Computed values

An O atom (bonded to 1 In and 2 Zn; 2.58 Å from the defect) at an O vacancy (charge 0; the missing O was bonded to 1 In, 1 Ga and 2 Zn; nearest metals Ga at 1.7 Å, Zn at 1.7 Å, In at 2.6 Å, Zn at 2.8 Å and Ga at 3.7 Å) in amorphous InGaZnO<sub>4</sub> generated with a cooling rate of 3 K/ps was studied in LAK on r2SCAN geometries (remark: such values missed their lab check; a learned potential made the glass), where its electric quadrupole coupling constant C_Q of the O-17 nucleus equals 4.74 MHz.